Computed values

r2SCAN+rVV10 gives a short-circuited metal-insulator-metal stack (metal: W(110), insulator: wurtzite AlN(0001)) (8 cation planes thick, bcc W strained to fit the film, abrupt single-domain model, polarized from bottom to top, with one N vacancy in the layer of cation plane 6 from the bottom, one per 42 Å², neutral cell) (remark: not checked against measurements) an uncorrected E_form per vacancy with μ set by N2 at 0 K of 5.74 eV, a defect-to-bottom-electrode electron transfer (Bader, electrode atoms only) of 0.16 and a Bader electron transfer from the defect to the top electrode atoms of 0.17. PBEsol on r2SCAN+rVV10 geometries gives a short-circuited metal-insulator-metal stack (metal: Mo(110), insulator: wurtzite Al0.67Sc0.33N(0001)) (8 cation planes thick, ordered alloy with zigzag chains of the rarer cation, bcc Mo strained to fit the film, abrupt single-domain model, polarized from bottom to top, with one N vacancy in the layer of cation plane 5 from the bottom, one per 83 Å², neutral cell) (remark: not checked against measurements) an uncorrected E_form per vacancy with μ set by N2 at 0 K of 4.29 eV. LDA on r2SCAN+rVV10 geometries gives a short-circuited metal-insulator-metal stack (metal: Al(111), insulator: wurtzite AlN(0001)) (8 cation planes thick, fcc Al strained to fit the film, abrupt single-domain model, polarized from bottom to top, with one N vacancy in the outermost layer at the top interface, one per 58 Å², neutral cell) (remark: not checked against measurements; an electrode reconstructed) an uncorrected E_form per vacancy with μ set by N2 at 0 K of 4.44 eV. RPBE on r2SCAN+rVV10 geometries gives a short-circuited metal-insulator-metal stack (metal: Pt(111), insulator: wurtzite Al0.67Sc0.33N(0001)) (8 cation planes thick, ordered alloy with zigzag chains of the rarer cation, fcc Pt strained to fit the film, abrupt single-domain model, polarized from bottom to top, with one N vacancy in the outermost layer at the top interface, one per 55 Å², neutral cell) (remark: not checked against measurements) an uncorrected E_form per vacancy with μ set by N2 at 0 K of 1.52 eV.